First-principles data

## single Ru adatom at a type-A step edge (square microfacet) of Ru(0001) with every third edge atom replaced by In
transition-state theory on RPBE with PBEsol's prefactor results
remark: the same calculation in r2SCAN+rVV10 missed its lab check on barriers; the adatom is metastable, as it's lower once it enters or rearranges the surface; the added element's arrangement is assumed
terrace diffusion hop rate per path at 25 °C: 0.052 s⁻¹
terrace diffusion hop rate per path at 100 °C: 31 s⁻¹
terrace diffusion hop rate per path at 250 °C: 45000 s⁻¹
terrace diffusion hop rate per path at 400 °C: 2.5e+06 s⁻¹

## O2_i molecule in a-In-Ga-Zn-O at an In:Ga:Zn atomic ratio of 5:1:3, void-adjacent site where it sits as triplet O2 in charge state 0, neither O bonded to a metal, EF at the CBM, relative to O2 gas
HISS results
remark: a learned potential made the glass; not checked against measurements, and a related check on crystals missed; without dispersion; one site in one model
E_f (q = 0): 0.75 eV
E_f (q = -1): -0.10 eV

## zinc blende ZnS (F-43m, no. 216), Cl_S-V_S pair, lowest-energy state along the hop path
HSE06 results
remark: a rival form or path lies close; not checked against measurements
defect relaxation volume in charge state +1 at EF = E_VBM: -6.2 Å3
relaxation volume for q = +1, EF at the CBM: 3.9 Å3

## cubic Y2O3 (Ia-3, no. 206), Sn_Y, 8a site, CN = 6 (O), d_avg = 2.28 Å
DD-RSH-CAM results
remark: a charge may not be stable; the carriers may be the host's own; this method missed its lab check on levels
PL FWHM (300 K, hole capture, initial charge -2): 0.70 eV

## zircon (ZrSiO4), Y_Zr, ground-state configuration in each charge state
HSE06 results
remark: the supercell may bias an open shell's anisotropy; not checked against measurements
change in charged-state formation energy at EF = VBM, q = +1, hydrostatic ΔV/V = -1.5%: 210 meV
change in charged-state formation energy at EF = VBM, q = +1, hydrostatic ΔV/V = +1.5%: -210 meV
strain-induced shift in formation energy under -2% in-plane biaxial strain on (001), q = +1, EF = E_VBM: 314 meV
strain-induced shift in formation energy under +2% in-plane biaxial strain on (001), q = +1, EF = E_VBM: -296 meV
change in defect formation energy at -1% strain under uniaxial stress along [100] for charge state +1, most favorable orientation, Fermi level at the VBM: 65 meV
change in defect formation energy at +1% strain under uniaxial stress along [100] for charge state +1, most favorable orientation, Fermi level at the VBM: -89 meV

## O vacancy near the SiO2/polar-GaN interfaces, 6.1 Å into the amorphous SiO2 from interface 1, the Ga face, (0001), of GaN against SiO2, total charge 0, reaction: Si-Si + H2O → Si-OH + H-Si
HSE06 + transition-state theory with a kT/h prefactor results
remark: one path at one site in one model; may include a change elsewhere in the stack; not checked against measurements
log10 of the ZPE-corrected forward rate constant in s⁻¹ at 125 °C: 2.6
log10 of the ZPE-corrected forward rate constant in s⁻¹ at 400 °C: 7.0
log10(k_rev/s⁻¹) with zero-point energy correction at 125 °C: -32.2
log10(k_rev/s⁻¹) with zero-point energy correction at 400 °C: -13.6

## amorphous In-Ga oxide (In:Ga = 3:1), O atom (bonded to 3 In; 2.52 Å from the defect) at interstitial H (charge -1; as H on metal; nearest metals In at 1.8 Å, In at 2.1 Å, In at 3.1 Å, In at 3.5 Å and In at 3.7 Å)
r2SCAN results
remark: not checked against measurements; a learned potential made the glass; usually not the lowest form at this charge; without the cell's charged background, about 0.2 eV higher per unit of positive charge; with the core hole its sign may differ
initial-state contribution to the O 1s binding energy shift from the average over O atoms in the defect-free film: -0.30 eV
O 1s binding energy shift without final-state effects, relative to the same atom in the absence of the defect: -0.25 eV

## amorphous InGaZnO_x (In/Ga/Zn molar ratio 3/1/2), O atom (neighbours Zn at 1.96 Å (which has 4 O), Zn at 2.05 Å (4 O), In at 2.11 Å (5 O), In at 2.31 Å (6 O)), quenched structure 1, no defects, broadening of 1 eV, energy axis shifted so the ZnO peak matches experiment
LAK with a full core hole on r²SCAN geometries results
remark: such values missed their lab check; a learned potential made the glass
O K-edge onset energy (σ = 0.25 Mb): 531.53 eV
centroid energy of the O K-edge absorption spectrum between 528 and 548 eV: 538.52 eV
E_peak (O K-edge XAS, peak 1 of 4): 534.6 eV
energy of the 2nd of 4 peaks in the O K-edge XANES: 537.8 eV
energy of the 3rd of 4 peaks in the O K-edge XAS spectrum: 540.4 eV
O K-edge NEXAFS peak position (4th of 4): 547.0 eV

## amorphous Ta2O5 with 4.7 OH per nm², carrying the product of MoCl5 → MoCl4* + Cl* (with one of the surface's O pulled off it and onto the Mo in the product's settled form), reaction MoOCl4* + H2 → MoHCl4(OH)*, 1.27 nm² cell
r²SCAN+rVV10 results
remark: one patch of a glass that a learned potential made; the precursor's own reaction is doubtful; the reference surface relaxed to a lower form; the slab has a lower form
H-O distance of the bond formed in the reaction, in the product geometry: 0.97 angstrom
Mo-H distance of the bond formed in the reaction, in the product geometry: 1.66 angstrom

## freestanding (111)-oriented film of cubic ZrO2 (P-43m, 5 cation layers thick), O → NH substitution, 2 per 45 Å² on each side
r²SCAN+rVV10 results
remark: not checked against measurements; the film left that phase as it relaxed, and what it became depends on the search
average Bader charge on the cations of cation plane 1, counting inwards from the surface (mean of the two sides): 2.63 e
average Bader charge on the cations of cation plane 2, counting inwards from the surface (mean of the two sides): 2.70 e
average Bader charge on the cations of cation plane 3, counting inwards from the surface (mean of the two sides): 2.69 e

## the gas-phase silylation NiCl2 + SiH4 → Ni(SiH3)Cl + HCl
transition-state theory with Eckart tunneling on PW6B95-D3(BJ)//ωB97X-D3(BJ) results
remark: not checked against measurements
log₁₀[k∞(100 °C)/(cm³ molec⁻¹ s⁻¹)]: -26.4
log₁₀[k∞(200 °C)/(cm³ molec⁻¹ s⁻¹)]: -23.2
log₁₀[k∞(300 °C)/(cm³ molec⁻¹ s⁻¹)]: -21.0
log₁₀[k∞(400 °C)/(cm³ molec⁻¹ s⁻¹)]: -19.5

## pristine Mo(110), surface Mo atom (bonded to H and 10 Mo, and to S of the adsorbate; 0.1 Å above the adsorbate-free surface's top heavy atom) beside reacted HexSH (split into C6H13S (on Mo) and H (on Mo)), areal coverage of 0.89 per square nanometer
RPBE ΔSCF on r²SCAN+rVV10 geometries results
remark: its lab check passed, but had no case like this; other products may be lower
binding energy Eb of the molybdenum 3d5/2 level with respect to the Fermi energy after calibration to one experimental line: 227.85 eV
EB(Mo 3d5/2) − EB(substrate Mo 3d5/2): -0.04 eV